First-principles data

1. clean W(110) surface versus an a-SiO2 surface with 4.1 OH groups per nm², initial uptake of (cyclopentadienyl)tris(dimethylamido)hafnium after the inhibitor butanoic acid (100 Pa; a full layer wherever it stays), precursor at 10 Pa: transition-state theory on r2SCAN+rVV10 (no better than guessing on published processes) (remark: this method missed its lab check on sticking probabilities; first steps on ideal surfaces, not a film's selectivity; one patch of a glass that a learned potential made; the slab has a lower form; this approach missed its lab check on selectivity; uptake on SiO2 is rough; uptake on W(110) is rough) log10 of the uptake rate ratio of W(110) to SiO2 at 150 °C 4.8, log10 of the uptake rate ratio of W(110) to SiO2 at 250 °C 3.4, log10 of the uptake rate ratio of W(110) to SiO2 at 350 °C 2.6